crystal & space group & case & theory & c-axis lattice thermal conductivity at 300 K from the Boltzmann transport equation with r2SCAN [W m⁻¹ K⁻¹] \\
\hline
Sr$_{3}$Ga$_{2}$O$_{6}$ & Pbcn & temperature: 300 & DFT (r2SCAN) & 1.43 \\
HgCd$_{4}$Ga$_{2}$Se$_{8}$ & I-4m2 & temperature: 300 & r2SCAN+rVV10 & 1.98 \\
ZnInAsSe & Pmn21 & temperature: 300 & DFT (r2SCAN) & 9.29 \\
SrZrGe$_{2}$O$_{7}$ & C2 & temperature: 300 & DFT (r2SCAN) & 2.80 \\